Calculated properties

Q: What does r²SCAN+rVV10 give for a surface Cu atom (bonded to 9 Cu, and to N of the adsorbate; 0.2 Å above the adsorbate-free surface's top heavy atom) beside intact adsorbed (3-dimethylaminopropyl)dimethylindium on bare Cu(111) slab (adsorption density 1.14 nm⁻²) (remark: partly dissociated, with a bond stretched by over 18%; at best metastable, as a reacted form is lower)?
A: The d_min(Cu–Cu) is 2.54 Å, the Cu-Cu bond length (max) is 2.67 Å and the Cu–N bond length to the adsorbate is 2.20 Å.

Q: What does DFT (PBEsol) give for the band of the skeletal bend at Al bonded to C and three O (mixed with the rock of CH3 bonded to C; one mode per cell) at the reacting site after the step O-SiMe3* + [AlMe2(OiPr)]2 → O-Al2Me3(OiPr)2* + SiMe4 (earlier: SiMe3(NMe2) binds at O-H and loses NMe2 as HNMe2) on OH-terminated α-cristobalite SiO2(101) with 4.9 single Si-OH groups per nm² (in-plane cell area of 1.6 nm²) (remark: not checked against measurements; the product may have lower forms; less sure, as it couples to atoms that were held)?
A: The out-of-plane IR intensity per cell is 0.0 km/mol.

Q: What does r²SCAN+rVV10//rev-vdW-DF2 give for the reaction Al(dmap)* → Al* + dmap* on Al-terminated θ-CuAl2(001) precovered with 2.7 dmap per nm² (1.83 nm² cell, dmap: 1-dimethylamino-2-propoxide) (remark: the same calculation in rev-vdW-DF2 missed its lab check on clean surfaces' barriers; the layer rearranges into a higher form than its reference, and a lower one may exist; the search may have missed a lower arrangement of the layer; only an estimate, as no saddle converged; it binds differently on the clean surface; the clean surface's cell may differ in width; the clean surface's value is doubtful)?
A: The transition-state energy relative to that on the clean surface, both referenced to the gas phase is 2.16 eV.

Task: estimate the HSE06 at r²SCAN's lattice result for Al on Si's site next to C on N's site in Si2N2O (Cmc21) (charge 0, C1 symmetry, local vibrational mode: the only one, in a phonon gap) (remark: its lab check passed, but had no case like this).
Answer: harmonic frequency 833 cm⁻¹

Q: What does ωB97X-D3(BJ) give for gaseous WO(SiCl3)F3?
A: The permanent electric dipole moment (μ) is 0.05 D.

Q: What does r²SCAN+rVV10 give for the reaction C2H2(g) → C2H2* (addition to dangling bonds; one C atom bonds to each site) at the two atoms of one dimer (bare Ge and bare Ge) on otherwise chlorine-covered germanium (001)-(2×1) surface (A = 2.56 nm² per surface cell) (remark: not checked against measurements)?
A: The adsorption energy of the reactant before it reacts (negative values mean binding) is -0.89 eV and the overall reaction energy, from the separated reactants to the product is -2.25 eV.

Task: estimate the hybrid DFT (HSE06) result for O interstitial in amorphous In-Ga-O (In:Ga = 2:1) (site hosting a peroxide (O–O) dimer at q = 0, O neighbours In at 2.18, 2.23, 2.26 Å and O neighbours In at 2.17, 2.43, 2.56 Å) (remark: a learned potential made the glass; not checked against measurements, and a related check on crystals missed; a single hole may be bound too weakly; one site in one model; a lower form of another sort isn't counted).
Answer: U_eff -1.38 eV

Q: What does optB86b-vdW on r²SCAN geometries give for Fe solute in NiSi2 (Fm-3m) (Δμi ≤ 0 and vacancy E_f ≥ 0 as the only bounds on the rich limits, no limits from other compounds) (remark: not checked against measurements)?
A: The Q_int (equilibrium, Ni-rich, from the most stable site) is 4.22 eV and the Q_int (equilibrium, Si-rich, from the most stable site) is 5.20 eV.

Q: What does rev-vdW-DF2 give for an ordered monolayer of the alcohol C10H5F17O (R-OH → RO* + H*, R = 1H,1H,2H,2H-perfluorodecyl, H* on a surface anion) on clean monoclinic ZrO2(-111) (molecules packed at 3.38 per nm², 3 to a cell) (remark: protons moved, so the layer isn't quite the equation's product)?
A: The N_gauche in the tails is 0 per cell, the average number of bonds to the surface is 1.33 per molecule and the mean bond length between adsorbate O and surface Zr is 2.28 Å.

Q: What does PBE0-D3(BJ)/SMD//B3LYP-D4 give for the oxidation of the Al–N bond in the AlN cluster model Al(OH)2(H2O)-NH2 by H2O2 in aqueous solution (1 M etchant, +3 explicit H2O, multi-step oxidation) (remark: this method missed its lab check; the change with temperature is unreliable; the metal has fewer neighbors than in many solids, so may react far more easily than its film; the metal may hold too few waters; ωB97M-V's barriers on metals are below measured ones)?
A: The common logarithm of the transition-state theory (TST) rate per bond per second in 1 molar etchant at 80 °C is -8.6.

Q: What does HISS give for a substitutional Cr impurity at the Ti site in anatase (O2Ti) (M_tot = 2 μ_B at q = +2, M_tot = 1 μ_B at q = +1) (remark: the same atoms are lower as another defect; the spin is unsure)?
A: The generalized coordinate change ΔQ, charge states +2/+1 is 2.43 amu^½ Å and the ΔR_max between charge states +2 and +1 is 0.21 Å.

Task: estimate the PBEsol ΔSCF on r²SCAN+rVV10 geometries result for a C atom (bonded to 3 H and N; C-N 1.45 Å; one of 7 alike) of intact adsorbed Zr(NMe2)4 on clean m-HfO2(-111) (adsorption density 0.76 nm⁻²) (remark: not checked against measurements).
Answer: carbon 1s core-level binding-energy shift relative to gas-phase TDMAZ C bonded to 3 H and N, averaged over 8 atoms -0.27 eV

Q: What does rev-vdW-DF2 give for an ordered monolayer of the thiol C6HF5S (R-SH → RS* + H*, R = pentafluorophenyl, H* on a surface anion) on bare rutile SnO2(110) (1.86 molecules per nm², 2 per cell) (remark: not checked against measurements; sensitive to the slab's thickness)?
A: The energy of reaction per attached molecule starting from the unfunctionalised substrate and the gas (negative if downhill) is -2.35 eV and the areal reaction energy ΔE/A (uncoated surface and gas as reference, ΔE < 0 favorable) is -4.4 eV/nm².

Task: estimate the r²SCAN on HSE06 geometries result for a substitutional Au impurity at the Si site in zinc-blende GeSi (an ordered alloy, charge +1, spin 1, about C1 symmetry, nucleus: Si with 4 Ge at 2.39 to 2.40 Å, 3.96 Å from the atom with the most spin) (remark: the ground state is unsure; the isotropic part lacks core polarization).
Answer: ²⁹Si a_iso -6.87 MHz and silicon-29 dipolar hyperfine coupling constant (A∥ − A_iso)/2 -1.96 MHz

Q: What does DD-PBE0 on HSE06 geometries give for the Al-P pair (Al_{Si}–P_{Si}) in HfO4Si (I4_1/amd) (charge -1, spin 1/2, about C1 symmetry, nucleus: Al with 4 O at 1.72 to 1.73 Å, part of the defect, 3.75 Å from the atom with the most spin) (remark: this charge is never the stable one)?
A: The ²⁷Al CQ is -9.74 MHz and the site spin magnetisation (Voronoi-cell integration) is 0.000 electrons.

Task: estimate the HISS result for interstitial O near the a-La2O3/a-SiO2 interface (at a depth of 5.3 Å in amorphous La2O3 from interface 1, bonded to 3 La + 1 O for q = +2 and to 4 La for q = -2) (remark: one site in one model; includes a wider rearrangement of the stack; the same calculation in HSE06 missed its lab check).
Answer: spacing of the (q/q−1) and (q+1/q) charge transition levels, U_eff = ε(q/q−1) − ε(q+1/q), at q = 0 1.55 eV

Task: estimate the r²SCAN ΔSCF result for an In atom (neighbours O at 2.09, 2.10, 2.12, 2.17, 2.21 and 2.22 Å; nearest metal Zn at 3.10 Å) in amorphous indium gallium zinc oxide with an atomic ratio of In:Ga:Zn = 1:2:1 (quenched sample no. 5, free of defects) (remark: not checked against measurements; a learned potential made the glass).
Answer: ΔEB(In 3d) with respect to the pristine-film In average -0.42 eV

Q: What does r²SCAN with a full core hole give for an O atom (neighbours Ga at 1.81 Å (which has 4 O), Ga at 1.92 Å (5 O), Zn at 2.02 Å (4 O)) in amorphous Ga-Zn oxide (Ga:Zn = 5:1) (defect-free, quenched sample 5, 1 eV broadening, energy scale calibrated to ZnO's measured peak) (remark: such values missed their lab check; a learned potential made the glass)?
A: The O K-edge onset energy (σ = 0.25 Mb) is 532.17 eV, the O K-edge absorption centroid position in the 528–548 eV window is 538.85 eV, the E_peak (O K-edge XAS, peak 1 of 3) is 534.6 eV, the O K-edge absorption peak energy (2nd of 3 peaks) is 540.2 eV and the hν at O K-edge XAS peak 3 of 3 is 543.7 eV.

Task: estimate the DD-PBE0 on HSE06 geometries result for the F-Ti pair (F_{C}–Ti_{Si}) in 4H-CSi (P6_3mc) (4H, charge state 0, S = 1/2, hexagonal Si and quasi-cubic C sites, approximately Cs symmetry).
Answer: total carbon spin population 0.15 electrons, total fluorine spin population 0.06 electrons, total silicon spin population 0.28 electrons and total titanium spin population 0.51 electrons

Q: What does HSE06 on r²SCAN+rVV10 geometries give for monoclinic (P21/c) HfO2 with Gd on 12.5% of the cation sites and F on 6.25% of the anion sites (stress-free, one quasi-random Hf28Gd4O60F4 cell) (remark: not checked against measurements)?
A: The E − E_Pca2_1 is -57.0 meV per formula unit.

Q: What does r²SCAN+rVV10 on rev-vdW-DF2 geometries give for an ordered monolayer of the thiol C11H25NS (R-SH → RS* + ½ H2, R = 11-aminoundecyl) on bare Mo(110) (4.09 molecules per nm², 2 per cell) (remark: this kind of calculation missed its lab check; such changes were mostly too negative)?
A: The work function shift relative to the uncoated surface is -2.52 eV.

Q: What does LAK on r²SCAN geometries give for an In atom (bonded to 5 O; 3.12 Å from the defect) at an O vacancy with one H 4.1 Å away (charge -1; as H on metal; the missing O was bonded to 2 In and 2 Zn; the metals nearest to the vacant site are Zn at 1.6 Å, In at 1.8 Å, In at 2.5 Å, In at 3.1 Å and Zn at 3.3 Å) in a-In-Zn-O (cation ratio In:Zn = 1:1) (remark: such values missed their lab check, which had only other elements; a learned potential made the glass; metals trap two of the electrons, and in HSE06 such forms are almost never as stable as charge +1)?
A: The ¹¹⁵In quadrupolar coupling constant C_Q is 244 MHz.

Task: estimate the rev-vdW-DF2 result for N2O* → NO* + N* on Cp-precovered Ru(0001) (1.9 Cp/nm²) (in-plane cell area 1.59 nm²) (remark: this method missed its lab check on clean surfaces' barriers).
Answer: activation energy from the adsorbed reactant 0.14 eV, reverse reaction barrier with respect to separately adsorbed products 2.16 eV and TS energy vs. gas-phase reactant -1.36 eV

Q: What does TASK on r²SCAN geometries give for the β polymorph of Ga2O3 (C2/m) with 6.3×10²⁰ lanthanum atoms per cm³ in place of 1.67% of its gallium atoms (charge-neutral periodic doping, site bonded to 6 oxygen atoms, cell fixed to the undoped r2SCAN lattice, no spin-orbit interaction) (remark: not checked against measurements)?
A: The doped-to-undoped conduction band velocity ratio at the filling level for one electron per dopant, corrected for supercell band folding is 0.99, the unfolded conduction-band spectral weight at the Fermi level expected for one electron per dopant is 96 %, the La character of the CB (at EF for 1 e⁻ per dopant) is 0.2 % and the conduction-band character from the original atom on the dopant site before substitution, at the one-electron-per-dopant Fermi level is 0.9 %.

Task: estimate the ωB97X-D3(BJ) result for gaseous Mo(CH2CHCH2)3(C2H5).
Answer: permanent electric dipole moment (μ) 1.26 D

Q: What does DFT (r2SCAN) give for an added Pd atom in a-Ta39Al14N47 (relaxed from the largest voids, site-averaged) (remark: not checked against measurements; a learned potential made the glass)?
A: The insertion energy relative to bulk Pd is 0.93 eV.

Task: estimate the DFT (r2SCAN) result for C54 TiSi2 with Co substituted on Ti sites at the (101) twin boundary (0.80 nm² of boundary area per solute atom, cell axes in order of increasing length a, b, c) (remark: not checked against measurements; the host has moments that may be an artifact).
Answer: solute-induced change in the work of separation per solute atom in the Rice-Wang model, lowest-energy site on either fracture surface (negative = embrittling) -1.52 eV, ΔW_sep per unit area with the solute on its preferred fracture surface, at the most stable site -0.30 J/m^2 and energy to transfer the solute from a substitutional site in bulk TiSi2 to its most stable site on either fracture surface -1.66 eV

Q: What does r²SCAN+rVV10//rev-vdW-DF2 give for OH on acac-precovered Ir(211) (1.6 acac/nm²) (1.82 nm² cell, acac: acetylacetonate) (remark: the same calculation in rev-vdW-DF2 missed its lab check on clean surfaces; the layer has a lower arrangement that the search missed; the search may have missed a lower arrangement of the layer; the clean surface's cell may differ in width)?
A: The shift in adsorption energy vs. the clean surface (positive if weaker) is 0.10 eV.

Task: estimate the r²SCAN+rVV10 result for tetragonal P42/nmc Hf0.5Zr0.5O2 with Si and Ce substituting 6.25% and 6.25% of the cations, respectively (stress-free, Hf14Zr14Si2Ce2O64 SQS supercell, one configuration) (remark: the tetragonal cell is distorted, and is tetragonal only on average).
Answer: V per cation 33.80 Å^3

Task: estimate the r²SCAN-D4//ωB97X-D3(BJ) result for the gas-phase oxidative addition Mo(EtCp)2 + SiH4 → MoH(EtCp)2(SiH3) (remark: the same calculation in ωB97M-V missed its lab check on transition metals' reaction enthalpies).
Answer: enthalpy change of the reaction at 298 K -144.1 kJ/mol

Task: estimate the RPBE//rev-vdW-DF2 result for Rh(CH2CHCH2) on Al/Rh-terminated RhAl(110) with 3.0 preadsorbed I atoms/nm² (in-plane cell area 1.01 nm²) (remark: the same calculation in rev-vdW-DF2 missed its lab check on clean surfaces).
Answer: formation energy relative to Rh(s), CH4(g) and H2(g) 3.42 eV and shift in adsorption energy vs. the clean surface (positive if weaker) -0.12 eV

Q: What does rev-vdW-DF2 give for an adlayer of atomic Al on Al/Cu-terminated η2-CuAl(001) (axes b < c < a) (in-plane cell area 1.23 nm²) (remark: not checked against measurements)?
A: The integral formation energy per adsorbate at 0.8 nm⁻², Al(s) reference is 0.15 eV, the integral formation energy per adsorbate at 2.4 nm⁻², Al(s) reference is -0.02 eV, the integral formation energy per adsorbate at 4.1 nm⁻², Al(s) reference is -0.03 eV, the integral formation energy per adsorbate at 6.5 nm⁻², Al(s) reference is -0.03 eV, the integral formation energy per adsorbate at 8.1 nm⁻², Al(s) reference is -0.03 eV and the integral formation energy per adsorbate at 10.6 nm⁻², Al(s) reference is -0.02 eV.